DFT results

ZnEt2 adsorbed on GaN(0001), with H on three in four of the top Ga atoms, molecular adsorbate, areal density 0.95 nm⁻²; RPBE-D3//r2SCAN+rVV10 (remark: not checked against measurements; partly dissociated, with a bond stretched by over 18%; the slab has an unscreened polarization field; at best metastable, as a reacted form is lower in r2SCAN+rVV10; a bond of the surface opens); electronic adsorption energy ΔE_ads, exothermic negative -1.04 eV
α-quartz SiO2(10-10) with 7.6 vicinal silanols per nm², after adsorbing 0.8 HCl per nm², removal of one surface atom as H2O(g), 1.31 nm² cell; HSE06//r2SCAN+rVV10 (remark: not checked against measurements; an upper bound); removal energy at the easiest site found, with any ligands taken from the surface 0.80 eV
(-111) HfF4 surface, reaction Hf(OCH3)2* + F* + CH3OH(g) → Hf(OCH3)3* + HF(g) at a top Hf atom (originally bonded to 6 F), 1.78 nm^2 surface supercell; ωB97M-V//r2SCAN+rVV10 (remark: not checked against measurements; a state may be metastable); ligand uptake energy (negative = exothermic) 0.27 eV
amorphous In-Ga-Zn oxide (In:Ga:Zn = 1:3:2), Zn atom (bonded to 4 O at 1.98 to 2.01 Å), defect-free, quenched sample 8; LAK on r2SCAN geometries (remark: such values missed their lab check; a learned potential made the glass); zinc-67 quadrupolar coupling C_Q -13.0 MHz
reaction Ti(N(CH3)2)2Cl2* → Ti(N(CH3)2)Cl2* + N(CH3)2* on Si-terminated C54-TiSi2(111) precovered with 3.7 N(CH3)2 per nm², cell cross-section 1.36 nm^2; harmonic transition-state theory on rev-vdW-DF2 (remark: this method missed its lab check on clean surfaces' barriers; the barrier may be too high, as the path starts above the reactants' lowest state; the layer rearranges into a higher form than its reference, and a lower one may exist; may be too fast, as any rise to the separated fragments isn't counted); lg(k_fwd/s⁻¹) at 200 °C -17.6; lg(k_fwd/s⁻¹) at 300 °C -12.9; lg(k_fwd/s⁻¹) at 400 °C -9.6; log10 of the reactive sticking probability at 300 °C, assuming no blocking by the layer -26.6
bilayer of α-In2Se3-type Ga2Te3 (fourfold side down) midway between AbBcA BcCaB and AbBcA CaAbC stacking, atomic planes listed from the bottom, A/B/C for anions and a/b/c for cations; optB86b-vdW (remark: not checked against measurements; rough, as the gap is nearly or fully closed; a layer's own planes slip at some shifts, so it may keep its form only by symmetry); electrostatic potential step Δφ across the slab (vacuum above minus below) -846.0 mV
bond-breaking step CHC* → C2* + H* on fluorine-precovered ruthenium (0001), 11.8 F nm⁻², cell cross-section 1.02 nm^2; harmonic transition-state theory on optB88-vdW//rev-vdW-DF2 (remark: the same calculation in rev-vdW-DF2 missed its lab check on clean surfaces' barriers; the layer rearranges into a higher form than its reference, and a lower one may exist); log10 of the reverse reaction rate per site in s⁻¹ at unit coverages and 300 °C 8.3
a single Al adatom on Cu(100) under 1.5% of biaxial compression; r2SCAN+rVV10 (remark: not checked against measurements); lowest-barrier direction's hop activation energy 0.554 eV; adatom–substrate atom exchange barrier 0.861 eV